Task: estimate the r2SCAN result for Pd2CaSiAs (I4mm).
Answer: unscreened plasma energy of free electrons 4.45 eV, least unscreened plasma energy over polarisations 3.82 eV, lowest plasmon 14.45 eV, plasmonic quality −ε1/ε2 at 633 nm 0.11, sunlight absorbed by an opaque piece 48 % and daylight through a 10 nm film 40 %

Q: What does r2SCAN give for NdRu2Si2 (I4/mmm)?
A: The unscreened plasma energy of free electrons is 4.70 eV, the least unscreened plasma energy over polarisations is 4.00 eV, the lowest plasmon is 17.00 eV, the sunlight absorbed by an opaque piece is 49 %, the daylight through a 10 nm film is 30 % and the width of hyperbolic range is 0.00 eV.

Task: estimate the r2SCAN result for IrMnSi (P-62m).
Answer: unscreened plasma energy of free electrons 3.61 eV, least unscreened plasma energy over polarisations 2.54 eV, lowest plasmon 22.10 eV, sunlight absorbed by an opaque piece 48 %, daylight through a 10 nm film 28 % and width of hyperbolic range 0.00 eV

Q: What does r2SCAN give for AlZn2Pt4La (R-3m)?
A: The unscreened plasma energy of free electrons is 4.87 eV, the least unscreened plasma energy over polarisations is 3.95 eV, the lowest plasmon is 12.39 eV, the plasmonic quality −ε1/ε2 at 633 nm is 0.55, the sunlight absorbed by an opaque piece is 34 % and the daylight through a 10 nm film is 28 %.

Q: What does r2SCAN give for Ag3Ni2O4 (P63/mmc)?
A: The unscreened plasma energy of free electrons is 2.97 eV, the least unscreened plasma energy over polarisations is 1.20 eV, the sunlight absorbed by an opaque piece is 60 %, the daylight through a 10 nm film is 46 % and the mean interband ε2 from 800 to 2500 nm is 9.2.

Task: estimate the r2SCAN result for NbTa2Sc3C6 (C2/m).
Answer: unscreened plasma energy of free electrons 3.61 eV, least unscreened plasma energy over polarisations 3.46 eV, lowest plasmon 21.65 eV, sunlight absorbed by an opaque piece 51 %, daylight through a 10 nm film 30 % and width of hyperbolic range 0.00 eV

Q: What does r2SCAN+U give for Sr3Fe2PdO9 (P-3m1)?
A: The unscreened plasma energy of free electrons is 1.81 eV, the least unscreened plasma energy over polarisations is 1.71 eV, the lowest plasmon is 5.90 eV, the sunlight absorbed by an opaque piece is 64 %, the daylight through a 10 nm film is 47 % and the width of hyperbolic range is 0.00 eV.

Q: What does r2SCAN+rVV10 give for SnLa2As4 (P-4m2)?
A: The unscreened plasma energy of free electrons is 3.65 eV, the least unscreened plasma energy over polarisations is 1.73 eV, the lowest plasmon is 14.55 eV, the sunlight absorbed by an opaque piece is 47 %, the daylight through a 10 nm film is 37 % and the width of hyperbolic range is 0.47 eV.

Q: What does r2SCAN give for SnIrRhSc (I-4m2)?
A: The unscreened plasma energy of free electrons is 5.06 eV, the least unscreened plasma energy over polarisations is 2.38 eV, the lowest plasmon is 14.05 eV, the sunlight absorbed by an opaque piece is 45 %, the daylight through a 10 nm film is 25 % and the width of hyperbolic range is 0.87 eV.

Q: What does r2SCAN give for CaZnIn4 (Cmcm)?
A: The unscreened plasma energy of free electrons is 5.30 eV, the least unscreened plasma energy over polarisations is 5.07 eV, the lowest plasmon is 11.33 eV, the plasmonic quality −ε1/ε2 at 633 nm is 0.83, the sunlight absorbed by an opaque piece is 23 % and the daylight through a 10 nm film is 15 %.

Task: estimate the r2SCAN result for Rh5Mo4Mg (P4/mmm).
Answer: unscreened plasma energy of free electrons 6.33 eV, least unscreened plasma energy over polarisations 5.05 eV, lowest plasmon 10.19 eV, plasmonic quality −ε1/ε2 at 633 nm 0.11, sunlight absorbed by an opaque piece 31 % and daylight through a 10 nm film 10 %

Task: estimate the r2SCAN result for Ni4IrPt4 (I4/mmm).
Answer: unscreened plasma energy of free electrons 5.36 eV, least unscreened plasma energy over polarisations 5.30 eV, plasmonic quality −ε1/ε2 at 633 nm 0.62, sunlight absorbed by an opaque piece 27 %, daylight through a 10 nm film 16 % and width of hyperbolic range 0.00 eV

Q: What does r2SCAN give for Sr2InSi2 (Cmmm)?
A: The unscreened plasma energy of free electrons is 4.27 eV, the least unscreened plasma energy over polarisations is 4.00 eV, the lowest plasmon is 11.85 eV, the plasmonic quality −ε1/ε2 at 633 nm is 0.13, the sunlight absorbed by an opaque piece is 50 % and the daylight through a 10 nm film is 39 %.

Q: What does r2SCAN give for GaAu2Cu2 (Cmc21)?
A: The unscreened plasma energy of free electrons is 6.05 eV, the least unscreened plasma energy over polarisations is 4.83 eV, the plasmonic quality −ε1/ε2 at 633 nm is 0.63, the sunlight absorbed by an opaque piece is 28 %, the daylight through a 10 nm film is 24 % and the width of hyperbolic range is 0.00 eV.

Q: What does r2SCAN give for Rh5Y4Sr (P4/mmm)?
A: The unscreened plasma energy of free electrons is 4.60 eV, the least unscreened plasma energy over polarisations is 4.47 eV, the lowest plasmon is 11.17 eV, the plasmonic quality −ε1/ε2 at 633 nm is 0.40, the sunlight absorbed by an opaque piece is 40 % and the daylight through a 10 nm film is 44 %.

Task: estimate the r2SCAN result for Pd4NbGe (C2/c).
Answer: unscreened plasma energy of free electrons 2.91 eV, least unscreened plasma energy over polarisations 2.33 eV, sunlight absorbed by an opaque piece 42 %, daylight through a 10 nm film 17 %, width of hyperbolic range 0.00 eV and mean interband ε2 from 800 to 2500 nm 38

Q: What does r2SCAN give for D03-ordered Fe3Cr?
A: The unscreened plasma energy of free electrons is 4.09 eV, the lowest plasmon is 7.23 eV, the plasmonic quality −ε1/ε2 at 633 nm is 0.00, the sunlight absorbed by an opaque piece is 39 %, the daylight through a 10 nm film is 17 % and the mean interband ε2 from 800 to 2500 nm is 47.

Q: What does r2SCAN give for ZnRh2Y (P4/mmm)?
A: The unscreened plasma energy of free electrons is 4.82 eV, the least unscreened plasma energy over polarisations is 3.82 eV, the lowest plasmon is 6.94 eV, the plasmonic quality −ε1/ε2 at 633 nm is 0.01, the sunlight absorbed by an opaque piece is 46 % and the daylight through a 10 nm film is 23 %.

Task: estimate the r2SCAN result for SnAg2Pd5 (I4/mmm).
Answer: unscreened plasma energy of free electrons 3.34 eV, plasmonic quality −ε1/ε2 at 633 nm 0.49, sunlight absorbed by an opaque piece 33 %, daylight through a 10 nm film 25 %, width of hyperbolic range 0.00 eV and mean interband ε2 from 800 to 2500 nm 64

Task: estimate the r2SCAN+rVV10 result for ZnIrSr2 (R3m).
Answer: unscreened plasma energy of free electrons 3.80 eV, lowest plasmon 5.57 eV, plasmonic quality −ε1/ε2 at 633 nm 0.30, sunlight absorbed by an opaque piece 47 %, daylight through a 10 nm film 38 % and width of hyperbolic range 0.00 eV

Task: estimate the r2SCAN result for La5NS4 (R-3m).
Answer: unscreened plasma energy of free electrons 4.53 eV, least unscreened plasma energy over polarisations 4.36 eV, lowest plasmon 2.13 eV, width of clear window above plasmon 0.00 eV, plasmonic quality −ε1/ε2 at 633 nm 0.83 and sunlight absorbed by an opaque piece 43 %

Task: estimate the r2SCAN result for GaZrPt2 (Cmcm).
Answer: unscreened plasma energy of free electrons 3.74 eV, least unscreened plasma energy over polarisations 2.05 eV, lowest plasmon 14.40 eV, sunlight absorbed by an opaque piece 48 %, daylight through a 10 nm film 21 % and width of hyperbolic range 0.48 eV

Task: estimate the r2SCAN result for Sn2PdSrSi (I4mm).
Answer: unscreened plasma energy of free electrons 4.43 eV, least unscreened plasma energy over polarisations 3.98 eV, lowest plasmon 12.76 eV, sunlight absorbed by an opaque piece 41 %, daylight through a 10 nm film 20 % and width of hyperbolic range 0.00 eV

Q: What does r2SCAN+rVV10 give for BiIn3 (P4/mmm)?
A: The unscreened plasma energy of free electrons is 8.05 eV, the least unscreened plasma energy over polarisations is 7.98 eV, the lowest plasmon is 11.11 eV, the plasmonic quality −ε1/ε2 at 633 nm is 1.5, the sunlight absorbed by an opaque piece is 16 % and the daylight through a 10 nm film is 15 %.

Task: estimate the r2SCAN result for CeNiP2 (I-4m2).
Answer: unscreened plasma energy of free electrons 2.18 eV, least unscreened plasma energy over polarisations 2.04 eV, lowest plasmon 17.14 eV, sunlight absorbed by an opaque piece 50 %, daylight through a 10 nm film 26 % and width of hyperbolic range 0.00 eV

Task: estimate the r2SCAN result for CuIr2 (P-3m1).
Answer: unscreened plasma energy of free electrons 7.50 eV, least unscreened plasma energy over polarisations 7.12 eV, plasmonic quality −ε1/ε2 at 633 nm 0.74, sunlight absorbed by an opaque piece 24 %, daylight through a 10 nm film 15 % and width of hyperbolic range 0.00 eV

Task: estimate the r2SCAN result for AgTeF6 (P-31c).
Answer: unscreened plasma energy of free electrons 2.09 eV, least unscreened plasma energy over polarisations 1.88 eV, lowest plasmon 1.10 eV, interband onset 1.21 eV, width of clear window above plasmon 0.11 eV and plasmonic quality −ε1/ε2 at 633 nm 0.33

Task: estimate the r2SCAN result for Ca2Cu7Ga (P-4m2).
Answer: unscreened plasma energy of free electrons 5.54 eV, least unscreened plasma energy over polarisations 4.84 eV, lowest plasmon 11.23 eV, plasmonic quality −ε1/ε2 at 633 nm 1.7, sunlight absorbed by an opaque piece 24 % and daylight through a 10 nm film 40 %

Task: estimate the r2SCAN result for C16 RhZr2.
Answer: unscreened plasma energy of free electrons 3.59 eV, lowest plasmon 10.26 eV, sunlight absorbed by an opaque piece 38 %, daylight through a 10 nm film 19 %, width of hyperbolic range 0.00 eV and mean interband ε2 from 800 to 2500 nm 45

Q: What does r2SCAN give for SnCa (I4/mmm)?
A: The unscreened plasma energy of free electrons is 4.64 eV, the least unscreened plasma energy over polarisations is 2.80 eV, the lowest plasmon is 12.31 eV, the plasmonic quality −ε1/ε2 at 633 nm is 0.13, the sunlight absorbed by an opaque piece is 45 % and the daylight through a 10 nm film is 32 %.

Task: estimate the r2SCAN result for In2AuAg5 (Pbam).
Answer: unscreened plasma energy of free electrons 7.65 eV, least unscreened plasma energy over polarisations 7.50 eV, plasmonic quality −ε1/ε2 at 633 nm 2.2, sunlight absorbed by an opaque piece 17 %, daylight through a 10 nm film 33 % and width of hyperbolic range 0.00 eV

Task: estimate the r2SCAN result for RhLaP (P213).
Answer: unscreened plasma energy of free electrons 1.62 eV, lowest plasmon 14.42 eV, sunlight absorbed by an opaque piece 50 %, daylight through a 10 nm film 22 % and mean interband ε2 from 800 to 2500 nm 25